DFT results

According to DFT-PBEsol, Al2PdPt8 (space group C2/m, monoclinic) has a volume of 14.7 Å³ per atom. At the DFT-PBEsol level, Ru3MnTa2 (space group P4/mmm, tetragonal) shows a volume of 14.8 Å³ per atom. According to MACE-MPA-0 (machine-learned potential), Hg3CdSSe3 (space group Amm2, orthorhombic) has a volume of 29.9 Å³ per atom. According to DFT-r2SCAN, Au4SrBa (space group P6/mmm, hexagonal) has a volume of 26.8 Å³ per atom.